{"formula": "CaMg2Sb2", "sg": "P-3m1", "case": "(10-12) surface, ending in half a plane of Ca over Mg", "xc": "r²SCAN+rVV10", "isotropic part of the surface stress tensor (positive for tension) [N/m]": 0.1}
{"formula": "hexagonal La2O3", "sg": "P-3m1", "case": "Hf on La's site next to a vacancy of La", "xc": "DFT-HSE06", "remark": "a level of Hf_La(0) may be missing; the host may rearrange around v_La(0)", "Eb (positive means attraction) for neutral defects [eV]": 4.73}
{"formula": "TiRh4In3", "sg": "I4/mmm", "case": "(001) slab, outermost layer half a plane of In, subsurface 2 Rh", "xc": "DFT-r2SCAN", "γ_surf [J m⁻²]": 1.5}
{"formula": "ordered Cd0.5Zn0.5S", "sg": "P-4m2", "xc": "DFT-r2SCAN", "nearest-neighbour bond length d(Zn–S) [Å]": 2.35, "nearest-neighbour bond length d(Cd–S) [Å]": 2.53}
{"formula": "AlAsO4", "sg": "P3121", "case": "F on O's site, site 6c at 0.11 0.7 0.28", "xc": "DFT-HSE06", "(+/0) level relative to the valence band maximum [eV]": 3.57, "donor ionization energy (+/0) [eV]": 2.72, "acceptor ionization energy (0/-) [eV]": 3.76, "(0/-) level's depth below the conduction band minimum [eV]": 2.52}
{"formula": "SiP2O7", "sg": "P63/m", "case": "H_{i} center", "xc": "r²SCAN with HSE06 band edges", "no-phonon line energy for hole trapping by the defect in charge state -1 [eV]": 4.34, "lattice relaxation energy for hole capture by the -1 charge state [eV]": 2.74, "emission maximum assuming radiative hole capture by a center of charge -1 [eV]": 1.61, "FWHM at 300 K of the luminescence from hole capture by a centre of charge -1 [eV]": 1.03}
{"formula": "Ag3TaS4", "sg": "P-43m", "case": "Ti_{Ta} center", "xc": "r²SCAN+rVV10 with HSE06 band edges", "remark": "further charges may be stable", "acceptor ionization energy (0/-) [eV]": 0.40, "(0/-) level's depth below the conduction band minimum [eV]": 2.38}
{"formula": "hexagonal close-packed Ru", "case": "(0001) slab, outermost layer Ru, subsurface Ru", "xc": "DFT-r2SCAN", "WF [eV]": 5.0, "observed": "work function 5.52 eV (single crystal, (0001) face, photoemission)"}
{"formula": "α-SrSiO3", "case": "O_{i} center, in the growth limit that most favours this defect", "xc": "r²SCAN with HSE06 band edges", "formation energy (charge +1, Fermi level at VBM) [eV]": 1.55, "formation energy (charge 0, Fermi level at VBM) [eV]": 2.51, "formation energy (charge -1, Fermi level at VBM) [eV]": 5.47, "formation energy (charge -2, Fermi level at VBM) [eV]": 8.61}
{"formula": "ordered Hf0.875Zr0.125O2", "sg": "P1", "case": "Cr_{Hf} center, position 1a, x/a = 0.53, y/b = 0.03, z/c = 0.56", "xc": "r²SCAN with HSE06 band edges", "number of unpaired spins in charge state -4": 4}
{"formula": "SmAu2Al2", "sg": "P4/nmm", "case": "(001) slab, outermost layer Sm, subsurface Au and, on the other side, outermost layer Al, subsurface 2 Au", "xc": "DFT-r2SCAN", "mean E_surf [J m⁻²]": 1.47, "isotropic part of the mean tensile surface stress [N/m]": 0.8}
{"formula": "ErRh2Si2", "sg": "I4/mmm", "case": "(101) slab, outermost layer half a plane of Er, subsurface Rh", "xc": "DFT-r2SCAN", "isotropic part of the surface stress tensor (positive for tension) [N/m]": 0.3}